DFT results

1. copper hafnium bromide (Cu<sub>2</sub>HfBr<sub>6</sub>) (R-3): PBEsol+U+D3(BJ) average electron effective mass 1.01 m₀
2. sodium silver telluride (NaAgTe) (P6<sub>3</sub>/mmc): r2SCANh calculated energy band gap 1.24 eV